hexagonal gallium mononitride, C_N center
functional: r²SCAN
number of unpaired electrons per defect of charge 0: 1
number of unpaired electrons per defect of charge -1: 0.0
C local moment for q = 0 (PAW sphere): 0.25 μ_B

subsurface N migration toward the (110) surface of Ta, 1.6 nitrogen atoms per square nanometer, reaching the best surface site from the best buried site no deeper than 2.15 Å
functional: r2SCAN+rVV10 + harmonic transition-state theory on rescaled rev-vdW-DF2 geometries and vibrations
log₁₀ rate constant (s⁻¹) at 200 °C: 4.1
log₁₀ rate constant (s⁻¹) at 300 °C: 5.7
log₁₀ rate constant (s⁻¹) at 400 °C: 6.8

In-Ga-Zn oxide (amorphous, 2:1:1 metal atomic ratio), Zn atom (neighbours O at 1.88, 1.95, 1.97 and 2.00 Å; nearest metal In at 3.03 Å), defect-free, melt-quenched sample 4
functional: r2SCAN ΔSCF
remark: not checked against measurements; a learned potential made the glass
Zn 2p core-level binding energy shift relative to the Zn average in the defect-free film: -0.47 eV

a single Co adatom on Ru(0001), with a quarter layer of O in hcp hollows (2×2), unreacted with the surface
functional: RPBE
remark: the same calculation in r2SCAN+rVV10 missed its lab check
binding energy relative to the free atom (positive = bound): 2.80 eV

bare Cu(111), C atom (bonded to 2 H and 2 C; one of 2 alike) of intact adsorbed BuOH, coverage 1.14 per nm²
functional: RPBE ΔSCF on r2SCAN+rVV10 geometries
remark: its lab check passed, but had no case like this; the hole is probably overscreened in this small cell
C 1s XPS peak position on a Fermi-referenced binding-energy scale calibrated with one measured line: 284.86 eV

the reaction W((CH3)3CN)2(CH3NCH2)(N(CH3)2)* → W((CH3)3CN)2(N(CH3)2)* + CH3NCH2* on W(110)
functional: optB88-vdW//rev-vdW-DF2
remark: this method puts whole depositions too far uphill
energy change of the surface reaction, each species adsorbed on its own: -0.74 eV

wz-Ga0.75Sc0.25N with a cation-site Lu concentration of 16.7%, no applied stress, one SQS realization with cell contents Ga28Sc12Lu8N48, uniformly poled (one domain)
functional: PBEsol
remark: not checked against measurements
C11: 248 GPa
C12: 135 GPa
C13: 121 GPa
C33: 175 GPa
C44: 71 GPa

Hf(CH3)Cp adsorbed on Si-terminated HfSi(210) (axes b < c < a)
functional: rev-vdW-DF2
net Bader charge of the adsorbate: 0.27 e
work function change upon adsorption at one adsorbate per 1.07 nm²: -0.72 eV
maximum harmonic vibrational wavenumber of the adsorbate: 3147 1/cm

bare C54 TiSi2(001) surface, reaction Ru(tmm)(CO)3 → Ru(CO)3* + tmm* (Ru(tmm)(CO)3 = tricarbonyl(trimethylenemethane)ruthenium) at a full inhibitor layer of aniline (bound by aniline → C6H6N* + H*; 4.5 per nm²), in-plane cell area 1.57 nm², pressure of the gas 10 Pa
functional: transition-state theory on optB88-vdW//r2SCAN+rVV10
remark: not checked against measurements; from a constrained structure, not a true saddle; the final products' energy is unknown; the inhibitors move aside, over an unknown barrier; the slab has a lower form; with estimated vibrations
log10 of the net rate per site in s⁻¹ at 150 °C, ignoring competing reactions: -43.6
log10 of the net rate per site in s⁻¹ at 250 °C, ignoring competing reactions: -35.7
log10 of the net rate per site in s⁻¹ at 350 °C, ignoring competing reactions: -30.3

bare TiN(100), tricarbonyl(trimethylenemethane)ruthenium adsorbed on a full inhibitor layer of hexafluoroacetylacetone (enol) (bound by Hhfac → C5HO2F6* + ½ H2; 2.8 per nm²), less one molecule per cell,, 1.78 nm² cell
functional: optB88-vdW//r2SCAN+rVV10
remark: not checked against measurements; its electronic state is in doubt
molecular ΔE_ads (negative for binding): -0.80 eV

aluminum-doped Hf0.5Zr0.5O2, antipolar orthorhombic phase (Pbca), 6.25% of cation sites doped, 1.56% of oxygen sites vacant as compensation, film constrained in plane to the (001) net of the polar phase, biaxially strained by 0%, own lowest-energy orientation, alloy modeled by one Hf15Zr15Al2O63 SQS
functional: PBEsol
remark: not checked against measurements
pseudocubic short-axis length: 4.995 angstrom
intermediate pseudocubic lattice parameter: 5.014 angstrom
longest pseudocubic axis: 5.230 angstrom

t-Hf0.5Zr0.5O2:La (P42/nmc) with 12.5% La on the cation sublattice and 3.12% charge-compensating V_O on the O sublattice, film constrained in plane to the (001) net of the polar phase, biaxially strained by +2%, own lowest-energy orientation, alloy modeled by one Hf14Zr14La4O62 SQS
functional: r2SCAN+rVV10
remark: the tetragonal cell is distorted, and is tetragonal only on average
density (ρ): 7.716 g/cc
effective frequency of the polar lattice vibrations: 228 1/cm

the reaction Ir(Me-amd)(CO)2* → Ir(CH3NC(CH3)NCH2)(CO)2* + H* on Al/Ir-terminated IrAl(110), Me-amd: N,N'-dimethylacetamidinate
functional: RPBE//rev-vdW-DF2
forward activation barrier from the adsorbed reactant: 0.54 eV
saddle-point energy with respect to the gaseous reactant: -0.39 eV

gas-phase reaction NbBr5 + H2O → NbBr4(OH) + HBr
functional: transition-state theory on PBE0-D3(BJ)
remark: not checked against measurements; the barrier from the reactants' complex may be much higher
log10 of the reaction frequency per molecule (s⁻¹) in 100 Pa of co-reactant at 200 °C: 0.4
log10 of the reaction frequency per molecule (s⁻¹) in 100 Pa of co-reactant at 300 °C: 0.8
log10 of the reaction frequency per molecule (s⁻¹) in 100 Pa of co-reactant at 400 °C: 1.1

elementary step CH2OH* → CH2* + OH* on the Mo/N termination of β-Mo2N(001)
functional: RPBE//rev-vdW-DF2
remark: the program warned about an electronic state
forward activation barrier from the adsorbed reactant: 0.57 eV

the gas-phase dissociative ionization e⁻ + Si2H5Cl → SiH2Cl + SiH3⁺ + 2 e⁻, parent molecule: chlorodisilane
functional: r2SCAN-D4//ωB97X-D3(BJ)
remark: not checked against measurements
minimum energy thermochemically required for the reaction at 0 K: 11.34 eV

CH3CO* → CH3* + CO* on Mo(110)
functional: harmonic transition-state theory on RPBE//rev-vdW-DF2
log10 of the rate constant of the forward reaction in s⁻¹ at 200 °C: -0.7
log10 of the rate constant of the forward reaction in s⁻¹ at 300 °C: 1.8
log10 of the rate constant of the forward reaction in s⁻¹ at 400 °C: 3.5
log10 of the backward rate constant in site⁻¹ s⁻¹ at 300 °C and unit coverages: 0.1

gaseous Ru(OMe)2, name: dimethoxoruthenium
functional: PBE0-D3(BJ)//ωB97X-D3(BJ)
remark: not checked against measurements; a ground state's spin is unsure
adiabatic ionization energy: 7.76 eV

gaseous IrCl, name: iridium monochloride
functional: binary-encounter-Bethe (BEB) theory on Hartree-Fock orbitals with an ωB97M-V threshold
remark: not checked against measurements; its ionization threshold is unsure; Hartree-Fock's electronic state may differ from DFT's
peak electron-impact TICS: 9.43 Å²
electron energy at which the ionization cross section peaks: 70 eV

In-Ga-Zn oxide (amorphous, 1:3:6 metal atomic ratio), Zn atom (neighbours O at 1.93, 1.95, 2.03, 2.27 and 2.37 Å; nearest metal Zn at 2.99 Å; 3.49 Å from the defect) at an O vacancy (charge +1; the missing O was bonded to 1 In, 1 Ga and 2 Zn; nearest metals Ga at 1.8 Å, In at 2.0 Å, Zn at 2.1 Å, Zn at 2.1 Å and Zn at 3.5 Å)
functional: r²SCAN
remark: not checked against measurements; a learned potential made the glass; the isotropic part lacks core polarization; this form is never the stable one in HSE06
A_iso(⁶⁷Zn): 15.4 MHz
⁶⁷Zn HFC tensor principal value of least magnitude: 14.6 MHz
zinc-67 principal hyperfine parameter A of intermediate magnitude: 14.8 MHz
⁶⁷Zn hyperfine principal value (largest in magnitude): 16.8 MHz

polar orthorhombic (Pca21) Hf0.25Zr0.75O2 with Ge on 3.12% of the cation sites, stress-free, one quasi-random Zr24Hf7GeO64 cell
functional: LDA
remark: not checked against measurements
⟨ε∞⟩: 5.40

amorphous In2O3, O atom (bonded to 4 In; 3.71 Å from the defect) at interstitial H (charge -1; as H on metal; nearest metals In at 1.8 Å, In at 2.0 Å, In at 2.2 Å, In at 3.0 Å and In at 3.4 Å)
functional: HSE06 on r2SCAN geometries
remark: such values missed their lab check; a learned potential made the glass; usually not the lowest form at this charge; includes a lasting rearrangement of the glass
electric quadrupole coupling constant C_Q of the O-17 nucleus: -2.96 MHz

interstitial H at the coincidence interface of Al-terminated θ-CuAl2(001) with TiN(001), one solute atom per 0.72 nm², matched at 1:4 surface cells, rotated by 0°, TiN strained by 0.3% and 0.3%
functional: r²SCAN
remark: not checked against measurements; an idealized interface, with no sites tried inside the TiN
surface segregation energy of an interstitial solute from bulk CuAl2 onto the TiN fracture surface (< 0 when bound): -0.20 eV

aqueous oxidation of the Si-Ge bond of SiH-Ge at a corner of a ten-atom cage cut from silicon and capped with H, as on a (111) face, with Si elsewhere (a cluster model of SiGe) by H2O2, with 3 extra water molecules treated explicitly, 1 mol L⁻¹ etchant, oxidation via a multistep mechanism
functional: r2SCAN-D4/SMD//B3LYP-D4
remark: this method missed its lab check; ωB97M-V's barriers for Ge and SiGe are far above those from measured etch rates
Δ‡G at 25 °C (greatest increase from the reactants or any preceding local minimum): 90.7 kJ/mol
common logarithm of the transition-state theory (TST) rate per bond per second in 1 molar etchant at 25 °C: -3.1